- Ag at the symmetric Σ17 [001] tilt grain boundary with (530) boundary plane in bcc Mo, area per solute atom of 0.87 nm²: GGA-PBEsol (remark: the same calculation in r2SCAN missed its lab check) ΔE_seg for the most stable segregation site, bulk Mo substitutional reference (negative = attractive) -0.83 eV
- polar orthorhombic ZrO2 containing Si on 3.12% of cation sites and uncompensated V_O on 1.56% of O sites, cell and ions relaxed to zero stress, single Zr31SiO63 SQS cell, single-domain state, 1 along the long axis, 3 along P measured from the fluorite phase: r²SCAN (remark: not checked against measurements) elastic constant C11 328 GPa, elastic constant C22 364 GPa, elastic constant C33 361 GPa, elastic constant C23 120 GPa, elastic constant C13 95 GPa, elastic constant C12 123 GPa
- bcc Mo(110)/melt-quenched MoO2/bcc Mo(110) junction with a MoO2 thickness of about 4 Å, lowest-energy structure of 3 small-cell samples, stack written from bottom to top, close-packed directions parallel: RPBE (remark: the same calculation in r2SCAN missed its lab check; a learned potential made the glass; the film has reacted with the leads; a small or negative work is unsure) work of separation with relaxation, at the weakest rigid cut -0.30 J/m²
- InGaZnO4 (indium gallium zinc oxide) (space group P2/m), Sn_Ga–V_O pair, host with row-type Ga–Zn order, defect in charge state +1 on the O site (neighbors: 2 Ga at 1.88–2.15 Å, 2 Zn at 1.97 Å): r²SCAN (remark: such values missed their lab check, which had only other elements) mean initial-state Zn 2p binding energy shift of 2 atoms at 2.4 Å from the defect centre, relative to the pristine crystal 1.21 eV, Ga 2p EB(defective) − EB(pristine) in the initial-state picture for an atom 2.7 Å from the defect centre 0.66 eV, mean initial-state Ga 2p binding energy shift of 2 atoms at 3.5 Å from the defect centre, relative to the pristine crystal 0.30 eV